- Ge2 La1 O7 Sc1 (C2, No. 5): SevenNet-0+D3(BJ) (machine-learned potential) V/N 13.8 A^3/atom
- Cu1 In1 La2 (Fm-3m, No. 225): DFT-HSE06 lowest optical-branch frequency at the BZ center (negative for an imaginary mode) 38.67 cm^-1